* InGaZnO4 (amorphous, 6.9 surface OH per nm²), surface In atom (bonded to 4 O, and to Cl of the adsorbate; 1.4 Å below the adsorbate-free surface's top heavy atom) beside intact adsorbed InCl3, surface coverage 0.86 nm⁻²: HSE06 ΔSCF on r2SCAN+rVV10 geometries (remark: its lab check passed, but had no case like this; one small patch, and a learned potential made the glass; the surface is metastable, as it has a lower form; partly dissociated, with a bond stretched by over 18%; a bond of the surface opens) core-level In 3d5/2 binding-energy shift (relative to the substrate's own line) 0.80 eV
* fluorinated bixbyite In2O3(111), with 10.1 F per nm², surface In atom (bonded to 4 F and 2 O; 1.3 Å below the surface's top heavy atom): HSE06 ΔSCF on r2SCAN+rVV10 geometries (remark: its lab check passed, but had no case like this; one of several forms of this termination) core-level In 3d5/2 binding-energy shift (relative to the substrate's own line) 1.21 eV
* hydroxylated α-Al2O3(0001), with 15.3 bridging OH per nm², In atom (bonded to 3 C, and to O of the surface) of intact adsorbed InMe3, coverage 0.73 per nm²: r2SCAN ΔSCF on r2SCAN+rVV10 geometries (remark: not checked against measurements) core-level In 3d5/2 binding-energy shift (relative to In bonded to 3 C in gaseous InMe3) -2.03 eV, initial-state part of the In 3d5/2 shift (relative to In bonded to 3 C in gaseous InMe3) -1.03 eV, final-state (screening) part of the In 3d5/2 shift (relative to In bonded to 3 C in gaseous InMe3) -1.00 eV
* bare Si(100), with buckled dimers (p(2×2)), In atom (bonded to Cl, and to 2 Si of the surface) of intact adsorbed InCl3, coverage 0.85 per nm²: PBEsol ΔSCF on r2SCAN+rVV10 geometries (remark: not checked against measurements; partly dissociated, with a bond stretched by over 18%; at best metastable, as a reacted form is lower) core-level In 3d5/2 binding-energy shift (relative to In bonded to 3 Cl in gaseous InCl3) -3.85 eV
* α-cristobalite SiO2(101) with 2.4 OSiMe3 and 2.4 OH per nm², In atom (bonded to 3 C, and to O of the surface) of intact adsorbed InMe3, coverage 0.61 per nm²: r2SCAN ΔSCF on r2SCAN+rVV10 geometries (remark: not checked against measurements; one of several forms of this termination) core-level In 3d5/2 binding-energy shift (relative to In bonded to 3 C in gaseous InMe3) -1.80 eV, initial-state part of the In 3d5/2 shift (relative to In bonded to 3 C in gaseous InMe3) -0.84 eV, final-state (screening) part of the In 3d5/2 shift (relative to In bonded to 3 C in gaseous InMe3) -0.96 eV
* bare InP(110), surface In atom (bonded to 3 P, and to O of the adsorbate; 0.5 Å below the adsorbate-free surface's top heavy atom) beside intact adsorbed MeOH, coverage 0.68 per nm²: r2SCAN ΔSCF on r2SCAN+rVV10 geometries (remark: its lab check passed, but had no case like this) core-level In 3d5/2 binding-energy shift (relative to the substrate's own line) 0.12 eV, initial-state part of the In 3d5/2 shift (relative to the substrate's own line) -0.15 eV, final-state (screening) part of the In 3d5/2 shift (relative to the substrate's own line) 0.27 eV
* NH2- and NH-covered beta-phase Si3N4(0001) (6.0 and 6.0 per nm², respectively), In atom (bonded to 3 C, and to N of the surface) of intact adsorbed InMe3, surface coverage 0.67 nm⁻²: PBEsol ΔSCF on r2SCAN+rVV10 geometries (remark: not checked against measurements) core-level In 3d5/2 binding-energy shift (relative to In bonded to 3 C in gaseous InMe3) -2.86 eV